Computed values

Calculations on SrRuO₄ in No. 88 with r2SCAN yield a bulk modulus of 73 GPa.

With r²SCANh, we obtain for Ag31(TeI)(SO4)8Te7 in P1 a theoretical band gap with spin-orbit coupling of 1.77 eV, a density of 6.40 g/cm³ and an energy above competing phases of 18 meV/atom.